- HfAs2S2 (No. 166): Boltzmann equation in r²SCAN+rVV10 (remark: without scattering by electrons) r2SCAN+rVV10 anisotropy ratio (max/min) of the lattice thermal conductivity at 300 K 40.2, minimum over directions of the lattice thermal conductivity κl at 300 K from r2SCAN Boltzmann transport 0.62 W/mK, orientation-averaged phonon thermal conductivity at 300 K from r²SCAN Boltzmann transport calculations 16.89 W/mK